DFT results

Task: estimate the DFT (PBE) result for CuGe2 in I4/mcm (relaxed from I4/mcm) (remark: doubtful: it includes the strain energy of another functional's geometry).
Answer: total energy with respect to the Fmmm structure 2.61 meV/atom